Computed values

Crystal & Space group & Case & Theory & Remark & Result & lab value \\
\hline
S1 Te1 Ti1 & - & Cl replacing Te in a sheet, site fraction 1/12 & PET-MAD-S 1.6 (machine-learned potential) & - & substitution energy E$_{sub}$ -1.61 eV & - \\
Ga1 N4 Sc1 Y2 & #166 & Al replacing Y, site fraction 1/8 & r2SCAN & - & a-axis lattice constant 3.327 angstrom; unit-cell edge length c 31.76 angstrom; ⟨d$_{NN}$⟩ (dopant site, 6-fold coordination) 2.206 angstrom; relative variation of the volume per atom 0.257 % & - \\
tetragonal ZrO$_2$(100) surface & - & t$_{film}$ = 5.4 Å & r2SCAN & - & calculated E$_g$ (direct) 3.104 eV & ZrO2 (tetragonal, P42/nmc): smallest direct gap 5.87 eV (film, nanostructure, 5 nm layers in Al2O3 nanolaminate, Al2O3 absorption subtracted, optical transmission and reflection) \\
GeSi11 & Pmm2 & As substituting for Si (site 2 of 7), 1 in 22 & GFN1-xTB (tight binding) & - & calculated largest gap near E$_F$ 0.435 eV; calculated highest occupied to lowest unoccupied eigenvalue gap 0.000 eV & - \\
AgInGe2O6 & R-3 & (11-20) surface, 5.2 Å film & PBEsol & - & E$_{vac}$ − E$_{VBM}$ 5.71 eV & - \\
Al1 Ga1 In1 Sb3(11$\bar{2}$0) surface & #156 & t$_{film}$ = 6.6 Å & PBEsol & doubtful & work function Φ 4.72 eV & - \\
B2 Fe1 Ni1(010) surface & #38 & t$_{film}$ = 5.8 Å & PBE & - & average nearest-neighbor distance 1.917 angstrom; geometric slab thickness excluding atomic radii 4.265 angstrom; shortest interatomic contact 1.732 angstrom & - \\
In3GaSe4 & Pm & sheet, 1 layer & HSE06 & - & calculated band-gap energy 2.45 eV & - \\
NiCu2 & Fm-3m & (111) surface, 15.9 Å film & HSE06 & - & work function Φ 5.05 eV & - \\
ordered HfS$_{0.4}$Se$_{1.6}$ & #156 & Sb replacing Se (site 2 of 8), 4.17% Sb-doped & PBE+D3(BJ) & - & calculated highest occupied to lowest unoccupied eigenvalue gap 0.000 eV & - \\
hexagonal close-packed Pd(0001) surface & - & t$_{film}$ = 9.3 Å & PBEsol & doubtful: it includes the strain energy of another functional's geometry & specific surface energy 1.61 J/m² & Pd (fcc, Fm-3m): mean surface energy 2.1 J/m² \\
HfPtSSe3 & Pm & neutral Hf vacancy, 24-atom cell, from the pure elements & SevenNet-0 (machine-learned potential) & doubtful: it includes the strain energy of another functional's geometry & ΔE$_f$ 5.30 eV & - \\
orthorhombic NiSi(100) surface & #62 & t$_{film}$ = 7.8 Å & PBE & - & work function Φ 4.83 eV & NiSi (Pnma): work function 4.82 eV \\
ZrPCl & P3m1 & neutral Cl vacancy, under +2.4% of biaxial strain in the (0001) plane, 27-atom cell & r²SCAN+D3(BJ)-ATM & doubtful & total spin magnetic moment of the cell 1 μ_B & - \\
Al1 Mn2 Zn1(110) surface & #123 & t$_{film}$ = 7.7 Å & LDA & - & magnetic moment per atom 1.29 μB per atom & - \\
O1 Zn1 & #139 & neutral Zn vacancy, (001)-oriented, in-plane biaxial strain of -0.8%, supercell size 32 atoms & PBEsol & doubtful: the moment doesn't fit the electron count, so bands are partly filled on this k-mesh & calculated largest gap near E$_F$ 0.944 eV; calculated highest occupied to lowest unoccupied eigenvalue gap 0.000 eV & undoped O1 Zn1 (hexagonal): band gap 3.44 eV (direct, at low temperature) \\
Ga3P2As & P3m1 & - & rSCAN & doubtful: it includes the strain energy of another functional's geometry & heat of formation -0.49 eV atom⁻¹ & - \\
C1 Ge3 Si6(010) surface & #8 & t$_{film}$ = 5.6 Å & PBE & doubtful: it includes the strain energy of another functional's geometry & specific surface energy 1.27 J/m² & - \\
C1 N1 Nb1 W1 & #25 & neutral W vacancy, supercell size: 32 atoms, reference: pure elements & PW91 & doubtful: it includes the strain energy of another functional's geometry & ΔE$_f$ 3.66 eV & - \\
ordered AlAs$_{0.5}$Sb$_{0.5}$ & #160 & - & PBE0 & - & calculated largest gap near E$_F$ 1.938 eV; calculated highest occupied to lowest unoccupied eigenvalue gap 1.938 eV & - \\
Ge1 Mo2 Si5 V1(010) surface & #8 & t$_{film}$ = 6.8 Å & SevenNet-0 (machine-learned potential) & - & specific surface energy 1.18 J/m² & - \\
Hf2 N8 Sn3 Zr1 & #1 & neutral Sn vacancy (site 3 of 3), calculated in a cell of 28 atoms & RPBE & - & total spin magnetic moment of the cell 4 μ_B; maximum atom-resolved spin moment 0.749 μ_B & - \\
CuPt-ordered In$_{0.5}$Ga$_{0.5}$P(11$\bar{2}$0) surface & - & t$_{film}$ = 6.1 Å & PW91 & - & E$_{vac}$ − E$_{VBM}$ 5.21 eV & - \\
6H-SiC & - & P replacing Si (site 3 of 3), site fraction 1/24 & HSE03 & - & calculated largest gap near E$_F$ 2.424 eV; calculated highest occupied to lowest unoccupied eigenvalue gap 0.000 eV & undoped SiC (6H, P63mc): band gap 3.03 eV (0 K, indirect) \\
Ga1 In1 O3(10$\bar{1}$1) surface & #148 & t$_{film}$ = 8.6 Å & PBEsol & - & specific surface energy 1.65 J/m² & - \\
Al3 Ga2 In1 N6 & #156 & Cd replacing Ga (site 2 of 2), site fraction 1/6 & PBE & - & a-axis lattice constant 3.238 angstrom; unit-cell edge length c 15.97 angstrom; ⟨d$_{NN}$⟩ (dopant site, 4-fold coordination) 2.221 angstrom; relative variation of the volume per atom 1.878 % & - \\
ordered Ga$_{0.5}$Al$_{0.5}$N(11$\bar{2}$0) surface & #156 & t$_{film}$ = 9.4 Å & PBE & - & calculated E$_g$ (direct) 2.408 eV & - \\
ordered In$_{0.25}$Al$_{0.75}$As & #139 & - & PBEsol & - & volume per atom 19.4 Å^3/atom & - \\
Bi1 Sb3 Se2 Te4 & #6 & - & SevenNet-l3i5+D3(BJ) (machine-learned potential) & - & bulk modulus B$_0$ 43 GPa & - \\
Cd3SSe2 & P-3m1 & - & PET-MAD-S 1.6 (machine-learned potential) & - & heat of formation -0.68 eV atom⁻¹ & - \\
K2 Nb1 O6 Sb1 & #25 & neutral K-on-Sb antisite, calculated in a cell of 40 atoms & PBEsol & - & avg. 1NN radial relaxation around the defect (+ outward, − inward) 0.265 angstrom; largest displacement of a host atom 1.489 angstrom & - \\
ordered Hf$_{0.5}$Zr$_{0.5}$O$_2$(100) surface & #119 & t$_{film}$ = 6.0 Å & SevenNet-l3i5 (machine-learned potential) & - & specific surface energy 0.91 J/m² & - \\